{"compound": "InGa3N4", "space_group": "No. 38", "system": "neutral nitrogen vacancy (VN) (next to 3 Ga and 1 In), in-plane biaxial strain of -0.5%, (010) orientation (pseudocubic {110}), 32-atom simulation cell", "method": "PBE+D3", "remark": "doubtful", "net spin moment of the cell [μB]": 0.329, "largest spin moment on one atom [μB]": 0.055}
{"compound": "Mg3La3TlGa2", "space_group": "No. 143", "system": "neutral lanthanum-on-magnesium antisite (LaMg), 27-site supercell", "method": "LDA", "remark": "doubtful", "net spin moment of the cell [μB]": 0.000, "largest spin moment on one atom [μB]": 0.000}
{"compound": "GeSiO4", "space_group": "No. 14", "system": "neutral germanium vacancy (VGe), 36-site supercell", "method": "r2SCAN", "net spin moment of the cell [μB]": 3.966, "largest spin moment on one atom [μB]": 0.502}
{"compound": "In4PAs3", "space_group": "No. 156", "system": "neutral arsenic vacancy (VAs) (site 2 of 3), 32-site supercell", "method": "PBE+D3(BJ)", "remark": "doubtful", "net spin moment of the cell [μB]": 0.214, "largest spin moment on one atom [μB]": 0.038}
{"compound": "chalcopyrite ZnSnP2", "space_group": "I-42d", "system": "neutral P vacancy, 32-atom cell", "method": "r2SCAN", "remark": "doubtful", "net spin moment of the cell [μB]": 0.928}
{"compound": "Ni3Zn2O8", "space_group": "No. 186", "system": "neutral zinc vacancy (VZn) (4-fold site), 26-site supercell", "method": "r2SCAN", "net spin moment of the cell [μB]": 2, "largest spin moment on one atom [μB]": 0.425}
{"compound": "rock salt CaSe", "system": "arsenic dopant on a selenium site (AsSe), substituted fraction x = 1/16", "method": "PBE", "remark": "doubtful: the moment doesn't fit the electron count, so bands are partly filled on this k-mesh", "net spin moment of the cell [μB]": 0.824, "largest spin moment on one atom [μB]": 0.214}
{"compound": "Cu2ZnGeTe4", "space_group": "I-4", "system": "neutral Ge-on-Zn antisite, under +0.8% of biaxial strain in the (001) plane, 40-atom cell", "method": "PBEsol", "remark": "doubtful: the moment doesn't fit the electron count, so bands are partly filled on this k-mesh", "net spin moment of the cell [μB]": 0.790, "largest spin moment on one atom [μB]": 0.074}